First-principles data

1. tetragonal PbTiO3(100)/PbTe(110) heterointerface: r2SCAN+rVV10 with HSE06 band edges valence-band edge of PbTiO3 above that of PbTe -1.68 eV, conduction-band edge of PbTiO3 above that of PbTe 0.796 eV
2. InB3O6 (Ibam): r²SCAN high-frequency dielectric constant ε∞ (r2SCAN) 3.29
3. Dy/InAs(110) Schottky contact: r²SCAN specific interfacial energy -3.77 J/m2
4. MgBe2N2(0001) deposited on CuGaS2(101): r2SCAN+rVV10 work of separation (WoS) 0.617 J/m2, smallest cross-interface atomic separation 2.00 angstrom, interface dipole Δ -0.790 eV
5. Pbcn Rh2S3(100) on Pm-3m BaSnO3(110), fit 2: r2SCAN+rVV10 work of separation (WoS) 1.26 J/m2, smallest cross-interface atomic separation 1.56 angstrom, interface dipole Δ 0.502 eV
6. TiN(100)/BaAgP(10-10) stack: r2SCAN+rVV10 with HSE06 band edges (remark: this method failed a lab check: a barrier's change between two metals on one substrate) barrier height ΦBn 0.279 eV, barrier height ΦBp 0.456 eV
7. LaSF(001)/RbLaSe2(10-14) heterointerface: r2SCAN+rVV10 with HSE06 band edges valence-band edge of LaSF above that of RbLaSe2 -1.34 eV, conduction-band edge of LaSF above that of RbLaSe2 -1.85 eV
8. Pm-3m TmAu(100) on I4/mmm TaNi2(001): r2SCAN+rVV10 work of separation (WoS) 3.93 J/m2, smallest cross-interface atomic separation 2.63 angstrom, ΔΦ (TmAu relative to TaNi2) -1.58 eV
9. CaI2 on PdS2: r2SCAN+rVV10 with HSE06 band edges (remark: this method failed a lab check: barrier for holes) valence-band edge of PdS2 above that of CaI2 0.914 eV
10. Pm-3m LaPd3(110) on I4/mcm BaTe2(101): r2SCAN+rVV10 (remark: this method failed a lab check: work of separation) work of separation (WoS) 2.06 J/m2
11. GaAs0.375Sb0.625/In0.0625Ga0.9375As0.4375Sb0.5625 on GaSb(001): HSE06 + SOC conduction-band edge of In0.0625Ga0.9375As0.4375Sb0.5625 above that of GaAs0.375Sb0.625 -0.0517 eV, valence-band edge of GaAs0.375Sb0.625 above that of In0.0625Ga0.9375As0.4375Sb0.5625 0.0468 eV, theoretical band gap of GaAs0.375Sb0.625 0.254 eV, theoretical band gap of In0.0625Ga0.9375As0.4375Sb0.5625 0.249 eV
12. film of Al0.8Be0.2O1.4 on GaN: r2SCAN with hybrid band edges (remark: a learned potential made the glass) valence band offset (barrier for holes) 1.36 eV